Computed values

| Formula | Space group | Case | Functional | Result |
|---|---|---|---|---|
| C14H14N4O4 | P-1, No. 2 | +3% biaxial strain in the (100) plane | HSE06+D3 | longest N–X distance (X = first-shell neighbor) 1.415 Å |
| C6H8N2O2 | P2_1/c, No. 14 | at 4 GPa | r²SCAN+D3(BJ) | longest N–X distance (X = first-shell neighbor) 1.364 Å; relative volume variation -14.51 % |
| Ga5NPAs3 | Cm, No. 8 | at 4 GPa | HSE06 hybrid DFT | longest N–X distance (X = first-shell neighbor) 2.121 Å; relative volume variation -3.995 % |
| C10H8BrN3O2 | P2_1/m, No. 11 | +1% biaxial strain in the (001) plane | r²SCAN+D3(BJ) | longest N–X distance (X = first-shell neighbor) 1.433 Å |
| C10H15N3O8 | P1, No. 1 | - | HSE06+D3 | longest N–X distance (X = first-shell neighbor) 1.042 Å |
| Ga2B3N5 | Cm | -0.75% biaxial strain in the (010) plane | HSE06 hybrid DFT | longest N–X distance (X = first-shell neighbor) 1.673 Å; out-of-plane strain ε_⊥ for the (010) orientation 0.291 % |
| Zr3Ti3C2N4 | Pmm2 | +1.2% uniaxial strain along [010] | r2SCAN meta-GGA | longest N–X distance (X = first-shell neighbor) 2.295 Å; strain averaged over the two transverse directions -0.227 % |
| Si2H7NS | Cc, No. 9 | +1.5% biaxial strain in the (001) plane | r²SCAN+rVV10 | longest N–X distance (X = first-shell neighbor) 1.047 Å; out-of-plane strain ε_⊥ for the (001) orientation -0.405 % |
| Si2CN4 | Aea2 | +0.5% uniaxial strain along [010] | HSE06 hybrid DFT | longest N–X distance (X = first-shell neighbor) 1.730 Å; strain averaged over the two transverse directions -0.219 % |
| In12C2P3N | P1, No. 1 | - | r2SCAN meta-GGA | longest N–X distance (X = first-shell neighbor) 2.527 Å |
| C4H7I2NS2 | Cc, No. 9 | - | r2SCAN meta-GGA | longest N–X distance (X = first-shell neighbor) 1.463 Å |
| C4H3BrN2 | P2_1/c, No. 14 | at 4 GPa | r²SCAN+D3(BJ) | longest N–X distance (X = first-shell neighbor) 1.332 Å; relative volume variation -16.66 % |
| ordered YGa0.5Al0.5N2 | C2/m, No. 12 | -1% uniaxial strain along [010] | HSE06 hybrid DFT | longest N–X distance (X = first-shell neighbor) 2.367 Å; strain averaged over the two transverse directions 0.406 % |
| Hf3Zr2N4 | C2/m, No. 12 | +2.4% biaxial strain in the (001) plane | r2SCAN meta-GGA | longest N–X distance (X = first-shell neighbor) 2.342 Å; out-of-plane strain ε_⊥ for the (001) orientation -1.834 % |
| N (nitrogen) | P-1, No. 2 | +1.5% uniaxial strain along [010] | rev-vdW-DF2 | longest N–X distance (X = first-shell neighbor) 1.111 Å; strain averaged over the two transverse directions -0.544 % |
| InB3N4 | Amm2 | +0.75% biaxial strain in the (010) plane | HSE06 hybrid DFT | longest N–X distance (X = first-shell neighbor) 1.504 Å; out-of-plane strain ε_⊥ for the (010) orientation -0.707 % |
| Ba4Zn2PNAs2 | Pm | -1% biaxial strain in the (001) plane | r2SCAN meta-GGA | longest N–X distance (X = first-shell neighbor) 1.917 Å; out-of-plane strain ε_⊥ for the (001) orientation 0.902 % |
| C10H4N2S2 | P-1, No. 2 | - | HSE06+D3 | longest N–X distance (X = first-shell neighbor) 1.158 Å |
| C9H8ClNO3 | P-1, No. 2 | at 1.5 GPa | HSE06+D3 | longest N–X distance (X = first-shell neighbor) 1.372 Å; relative volume variation -9.409 % |
| AgC4N3 (silver tricyanomethanide) | Ima2, No. 46 | at 6 GPa | rev-vdW-DF2 | longest N–X distance (X = first-shell neighbor) 1.169 Å; relative volume variation -18.28 % |
| VNO2F6 | Cmmm, No. 65 | at 0.5 GPa | HSE06+D3 | longest N–X distance (X = first-shell neighbor) 1.121 Å; relative volume variation -2.897 % |
| C12H12N2Te2 | P-1, No. 2 | +1.5% uniaxial strain along [001] | r²SCAN+D3(BJ) | longest N–X distance (X = first-shell neighbor) 1.339 Å; strain averaged over the two transverse directions -0.527 % |
| SrMg3PbN4 | Cm | +1.5% uniaxial strain along [001] | r2SCAN meta-GGA | longest N–X distance (X = first-shell neighbor) 2.391 Å; strain averaged over the two transverse directions -0.279 % |
| Ca2Fe2N3 | C2/m | -1.6% uniaxial strain along [010] | r2SCAN meta-GGA | longest N–X distance (X = first-shell neighbor) 1.929 Å; strain averaged over the two transverse directions 0.463 % |